First-principles data

gas-phase abstraction TiCpCl3 + CH3 → TiCpCl2 + CH3Cl / ωB97X-D3(BJ) / activation entropy at 298 K and 1 bar (from separated reactants, doublet path): -138.9 J/(mol K) / zero-point contribution to the activation enthalpy (from separated reactants, doublet path): 9.2 kJ/mol
monoclinic HfO2 (P21/c), interstitial Ni / HSE06 (remark: a lower state may be missing; less sure for a partly filled d or f shell; the host's gap may be too narrow; this method missed its lab check) / transition level above valence band (+3/+2): 0.44 eV / transition level below conduction band (+3/+2): 5.25 eV / transition level above valence band (+2/+1): 2.70 eV / transition level below conduction band (+2/+1): 2.99 eV / transition level above valence band (+1/0): 4.55 eV / transition level below conduction band (+1/0): 1.14 eV
solid Fe(C6H5O)(C5H5) (C6H5O has SMILES [O-]C=C1C=CC=C1), molecular crystal, space group P212121, 4 formula units per primitive cell / rev-vdW-DF2 (remark: this method missed its lab check on differences between like compounds) / change in zero-point energy on sublimation: -4.1 kJ/mol
pseudomorphic Rh on Ru(0001) / PBEsol (remark: the same calculation in r2SCAN+rVV10 missed its lab check on wetting) / energy per atom to add monolayer 1 from the unstrained bulk metal (negative if it wets): -0.30 eV / energy per atom to add monolayer 2 from the unstrained bulk metal: 0.07 eV / energy per atom to add monolayer 3 from the unstrained bulk metal: 0.04 eV / change in surface energy from the first monolayer, against the bulk metal: -0.76 J/m² / binding energy per atom of the first monolayer against free atoms (positive if bound): 6.97 eV / energy per atom to bury the first monolayer under the substrate's top layer: 0.44 eV
amorphous AlF3, reaction Al(Me2amd)* + 2 F* → Al vacancy + AlF2(Me2amd)(g) (Me2amd = N,N'-dimethylacetamidinate) at a top Al atom (originally bonded to 5 F), 1.39 nm² cell / rev-vdW-DF2//r2SCAN+rVV10 (remark: not checked against measurements; one site of one small amorphous model) / desorption energy of the etch product: 3.32 eV
AgMo6S8 (R-3), r2SCAN structure / PBEsol + Boltzmann transport with a constant relaxation time (remark: the same calculation in r2SCAN missed its lab check on Hall coefficients for a constant mean free path) / ordinary weak-field Hall coefficient at 295 K (negative if electron-like) (field along a): -1.70 ×10⁻¹⁰ m³/C / ordinary weak-field Hall coefficient at 295 K (negative if electron-like) (field along c): -1.33 ×10⁻¹⁰ m³/C / ordinary weak-field Hall coefficient at 295 K (negative if electron-like) (averaged over directions): -1.57 ×10⁻¹⁰ m³/C
gas-phase dissociative electron attachment e⁻ + Ge(CH2tBu)Cl3 → GeCl3 + CH2tBu⁻ / PBE0-D3(BJ)//ωB97X-D3(BJ) (remark: not checked against measurements) / thermochemical threshold energy at 0 K: 3.20 eV
hydroxylated (0001) surface of wurtzite ZnO with 5.6 bridging OH groups per nm², Zn atom (in HOZn; bonded to O, and to 2 O of the surface) of the adsorbed product of the step O-ZnEt* + H2O → O-Zn(OH)* + C2H6 (earlier: ZnEt2 binds at O-H and loses Et as C2H6), coverage 0.92 per nm² / HSE06 ΔSCF on r2SCAN+rVV10 geometries (remark: its lab check passed, but had no case like this; the slab has an unscreened polarization field; the slab's own field lowers the top's lines by roughly 0.2 eV against the substrate's; the product may have lower forms) / core-level Zn 2p3/2 binding-energy shift (relative to the substrate's own line): 1.12 eV
the reaction CO* → C* + O* on Ru(10-15) / rev-vdW-DF2 / C-O distance in the transition state (breaking bond): 1.93 Å / magnitude of the transition state's imaginary frequency (rigid slab): 385 cm-1 / net Bader charge on the adsorbate in the transition state: -1.19 e / zero-point correction to the forward barrier: -0.04 eV
Ba-doped polar orthorhombic HfO2 (Pca2₁) with Ba on 3.12% of cation sites and charge-compensating vacancies on 1.56% of O sites, clamped to the polar phase's (001) plane at -1% biaxial strain, in its own lowest orientation, one quasi-random Hf31BaO63 cell / r2SCAN+rVV10 / effective coordination number of Ba: 6.9 / mean bond length of Ba: 2.581 Å / effective coordination number of Hf: 6.7 / mean bond length of Hf: 2.121 Å / effective coordination number of O: 3.3 / mean bond length of O: 2.121 Å
interstitial H near the interface of amorphous Al2O3 on amorphous InGa3Zn2O8, 5.5 Å into the amorphous InGa3Zn2O8 from interface 2, bonded to 1 O at charge +1, bonded to 2 Ga at charge -1 / r2SCAN (remark: one site in one model; one charge is only metastable; the glass itself may hold the carrier; the same calculation in HSE06 missed its lab check) / transition level above valence band of amorphous InGa3Zn2O8 (+1/-1): 2.67 eV
single Nb atom on freestanding pristine monolayer 1H-MoSe2, where it lands, in a periodic sheet of 81 atoms / HSE06+rVV10 on r2SCAN+rVV10 geometries / highest filled level relative to the vacuum (on the atom's side): -4.51 eV / lowest empty level relative to the vacuum (on the atom's side): -3.52 eV
cyclo[CH(SiI2)CHCHCHCH] adsorbate on the Si-terminated (10-12) surface of NbSi2 / optB88-vdW//rev-vdW-DF2 (remark: the same calculation in rev-vdW-DF2 missed its lab check; a bond is so stretched that an adsorbate may be little more than its pieces; some starts fell apart, so it may be short-lived) / formation energy (against HI(g), SiH4(g), CH4(g) and H2(g)): 2.32 eV
NNN⁺ formation from gas-phase HN3 (e⁻ + HN3 → NNN⁺ + H + 2e⁻), parent molecule: hydrazoic acid / PBE0-D3(BJ)//ωB97X-D3(BJ) / thermochemical threshold energy at 0 K: 14.67 eV
AlN(10-10), with one F on each top Al and one H on each top N, after replacing 3.2 N per nm² by 3 F each, reaction N(surface) + 3/2 F2(g) → 3 F(surface) + 1/2 N2(g), 0.93 nm² cell / r2SCAN+rVV10 (remark: not checked against measurements; a rebuilt layer, which a real surface needn't reach) / mean reaction energy (from zero up to this coverage): -10.23 eV
AlHF2/CoAl(110) with mixed Al/Co termination / rev-vdW-DF2 (remark: this method missed its lab check) / adsorption energy (negative if bound): -2.66 eV / formation energy (against Al(s), HF(g) and H2(g)): -4.87 eV
quartz (silica) (P3_221), chromium-for-silicon substitution, charge 0, spin 1, about C2 symmetry, nucleus: Cr with 4 O at 1.74 Å, part of the defect and with the most spin / HSE06 / net spin on the atom (in its Voronoi cell): 1.807 electrons / net s spin on the atom (in its PAW sphere): 0.015 electrons / net p spin on the atom (in its PAW sphere): 0.006 electrons / net d spin on the atom (in its PAW sphere): 1.804 electrons
the gas-phase reaction MoCl5(CO) → MoCl5 + CO / r2SCAN-D4//PBE0-D3(BJ) (remark: this method missed its lab check) / bond dissociation enthalpy at 298 K: 35.0 kJ/mol
gas-phase dissociation GeMeEt⁺ → GeMe + C2H5⁺ / ωB97M-V//ωB97X-D3(BJ) (remark: not checked against measurements) / dissociation energy at 0 K: 2.85 eV
gaseous SbH2(SMe), name: dihydrido(methanethiolato)antimony / PBE0-D3(BJ)//ωB97X-D3(BJ) (remark: not checked against measurements) / vertical ionization energy: 8.83 eV / adiabatic ionization energy: 8.37 eV / adiabatic electron affinity: 0.34 eV / anion vertical detachment energy: 1.06 eV
amorphous In-Ga-Zn-O (In:Ga:Zn = 1:3:2), O atom (bonded to 2 Ga and 1 Zn; 2.80 Å from the defect) at an O vacancy holding one H (charge +1; as H on metal; the missing O was bonded to 1 In and 3 Ga; nearest metals Ga at 1.6 Å, Ga at 2.3 Å, In at 2.4 Å, Ga at 2.5 Å and Ga at 3.1 Å) / HSE06 on r2SCAN geometries (remark: such values missed their lab check; a learned potential made the glass) / quadrupole coupling C_Q of ¹⁷O: 4.78 MHz
fluorinated α-Al2O3(0001), with 15.3 F per nm², ligand transfer F* + SiCl4 → Cl* + SiFCl3, which hands Cl to a top Al atom (originally bonded to 3 O and 3 F), 1.37 nm² cell / ωB97M-V//r2SCAN+rVV10 (remark: not checked against measurements) / adsorption energy before reaction (negative if bound): -0.35 eV / reaction energy (from the separated reactants to the separated products, in the surface's lowest form found): 0.55 eV
amorphous AlOF, reaction Al(CO)* + 3 F* → Al vacancy + AlF3(CO)(g) at a top Al atom (originally bonded to 4 F and 2 O), in a rebuilt form of the surface, 1.39 nm² cell / RPBE//r2SCAN+rVV10 (remark: not checked against measurements; a state may be metastable; one site of one small amorphous model) / desorption energy of the etch product: 2.03 eV
β-ZrF4 (100) surface, reaction Zr* + 4 F* + 2 SiH4(g) → Zr vacancy + ZrH2F2(g) + 2 SiH3F(g) at a top Zr atom (originally bonded to 6 F), 1.54 nm² cell / HSE06-D3(BJ)//r2SCAN+rVV10 (remark: r2SCAN+rVV10 missed its lab check on which materials etch) / overall reaction energy per atom removed: 5.36 eV
the gas-phase dissociation TiCl4(NMe3)⁺ (in loosely held pieces) → TiCl4 + NMe3⁺ / ωB97M-V//ωB97X-D3(BJ) (remark: not checked against measurements) / dissociation energy at 0 K: 0.31 eV
TaC (tantalum carbide) (Fm-3m), molybdenum diffusion by exchange with a vacancy, on Ta's site, paired with a vacancy of Ta, rich limits set by the pure elements or spontaneous vacancies, ignoring other compounds / optB86b-vdW on r2SCAN geometries (remark: the same calculation in r2SCAN missed its lab check; a lower path may be missing; diffusion in real samples may be far faster) / activation energy of diffusion with equilibrium vacancies (Ta-rich): 8.06 eV / activation energy of diffusion with equilibrium vacancies (C-rich): 7.46 eV
tetragonal (P42/nmc) HfO2:Y with Y at a cation-site fraction of 6.25% and compensating V_O at an O-site fraction of 1.56%, clamped to the polar phase's (111) plane at +3% biaxial strain, in its own lowest orientation, one quasi-random Hf30Y2O63 cell / r2SCAN+rVV10 (remark: not checked against measurements; the tetragonal cell is distorted, and is tetragonal only on average) / shortest edge of the pseudocubic cell: 5.115 Å / middle edge of the pseudocubic cell: 5.119 Å / longest edge of the pseudocubic cell: 5.230 Å
gaseous SiMe2(NH2), name: amidodimethylsilicon / ωB97M-V//ωB97X-D3(BJ) / Si 3p share of the extra electron's orbital in the relaxed anion: 57 % / Si 3s share of the extra electron's orbital in the relaxed anion: 20 % / H 1s share of the extra electron's orbital in the relaxed anion: 10 % / C 2p share of the extra electron's orbital in the relaxed anion: 5 % / share of the extra electron's orbital in the relaxed anion that lies outside the free atoms' occupied shells: 4 % / root-mean-square radius of the extra electron's orbital in the relaxed anion: 1.9 Å
thermal ALD of Ir on Ir(111) from IrCp(CO)2, then N2H4, doses: 10 Pa for 2 s then 100 Pa for 10 s, with 5 s purges / a mean-field microkinetic model on r2SCAN+rVV10//rev-vdW-DF2 (worse than guessing on published processes) (remark: this model missed its lab check; the precursor already loosens a ligand as it lands; the model has no sink for the precursor's carbon, so any that stays limits growth; no sign that the precursor is stable) / highest temperature of the ALD window (scanned from 50 to 400 °C): 400 °C
gas-phase reaction Se(tBu)Cl → SeCl + tBu / a collision-limit estimate on CCSD(T)//PBE0-D3(BJ) (remark: not checked against measurements) / log10 of an upper bound on the high-pressure rate constant in s⁻¹ (200 °C): -9.3 / log10 of an upper bound on the high-pressure rate constant in s⁻¹ (300 °C): -4.4 / log10 of an upper bound on the high-pressure rate constant in s⁻¹ (400 °C): -0.9
tetragonal PbTiO3(001) thin film (space group P4mm) with vanadium (001) top and bottom electrodes shorted together, 17 cation planes thick, ending in PbO, bcc V strained to fit the film, abrupt single-domain model / PBEsol with a finer k-mesh on r2SCAN+rVV10 geometries (remark: the same calculation in r2SCAN+rVV10 missed its lab check; the electrode is strained by up to 7.9%; carriers spilled into the film in r2SCAN+rVV10, so barriers and fields reflect a pinned band edge, not the interface; includes any change in the interface's bonding) / change in the electron barrier on polarization switching (pointing away from the electrode minus toward it): -0.04 eV
Hf(NMe2)4 adsorbed on hydroxylated anatase TiO2(001), with 4.7 terminal OH per nm², coverage 0.78 per nm², intact / RPA@PBEsol//r2SCAN+rVV10 (remark: not checked against measurements; the real surface's reconstruction is left out; at best metastable, as a reacted form is lower in r2SCAN+rVV10) / adsorption energy (negative if bound): -1.88 eV